{"compound": "monoclinic GaCsTe₂", "space_group": "C2", "method": "TASK", "calculated smallest direct gap [eV]": 2.665}
{"compound": "orthorhombic Sn₂AgTe₃", "space_group": "Immm", "system": "+2% [010] uniaxial strain", "method": "LDA", "density of states within about 0.2 eV of the Fermi level [states/eV per atom]": 0.370, "energy relative to the unstrained cell [meV/atom]": 3.888, "uniaxial stress, positive in tension [GPa]": 2.131}
{"compound": "orthorhombic InB₂As₂Sb", "space_group": "Imm2", "method": "HSE06", "calculated band gap [eV]": 0.0}
{"compound": "monoclinic AuAgLa₂O₆", "space_group": "Pm", "method": "r2SCAN", "remark": "doubtful", "mean electron mass [m_e]": 3.21}
{"compound": "rhombohedral Ge₃SiO₈", "space_group": "R3̄", "method": "M06-2X", "calculated band gap [eV]": 8.1}
{"compound": "tetragonal Ag₂SrSiSe₄", "space_group": "I4̄2m", "method": "PBEsol", "energy of formation [eV/atom]": -0.7}
{"compound": "rhombohedral CdPb₃S₂Se₂", "space_group": "R3m", "system": "-1.5% [112̄0] uniaxial strain", "method": "r2SCAN", "energy relative to the unstrained cell [meV/atom]": 1.026, "uniaxial stress, positive in tension [GPa]": -0.842}
{"compound": "Ca2BiIO6", "space_group": "R3", "method": "GAM", "energy of formation [eV/atom]": -1.5}
{"compound": "tetragonal AuTa", "space_group": "P4/nmm", "system": "+2.4% [100] uniaxial strain", "method": "EAM (force field)", "lowest optical phonon at the zone centre (negative if imaginary) [cm⁻¹]": 46.84}
{"compound": "orthorhombic Sn₅Ge₄Si", "space_group": "Imm2", "method": "r2SCAN", "volume [Å³/atom]": 28}
{"compound": "CsCl-type InRh", "space_group": "Pm3̄m", "system": "under biaxial strain of -1.6% in the (110) plane", "method": "OFR2", "density of states within about 0.2 eV of the Fermi level [states/eV per atom]": 0.556, "mean Fermi velocity [10⁵ m/s]": 4.206, "energy relative to the unstrained cell [meV/atom]": 8.219, "mean in-plane stress, positive in tension [GPa]": -4.643}
{"compound": "tetragonal RuIr₂MnV₂", "space_group": "I4mm", "method": "MGGAC", "density of states within about 0.4 eV of the Fermi level [states/eV per atom]": 0.765, "spin polarisation near the Fermi level [%]": 52.82, "largest spin moment on one atom [μB]": 3.873}
{"compound": "tetragonal In₂Sr₃O₆", "space_group": "I4/mmm", "method": "PBEsol", "energy of formation [eV/atom]": -2.3}
{"compound": "CuAg2C3N3SeS2", "space_group": "Cm", "method": "LDA", "volume [Å³/atom]": 20}
{"compound": "orthorhombic CuCsS", "space_group": "Cmcm", "method": "r2SCAN", "volume [Å³/atom]": 34}
{"compound": "hexagonal Ag₃Ti", "space_group": "P6₃/mmc", "method": "PBEsol+SOC", "remark": "doubtful: it includes the strain energy of another functional's geometry", "energy of mixing from Ti and Ag in the P63/mmc structure [meV/atom]": 99.86}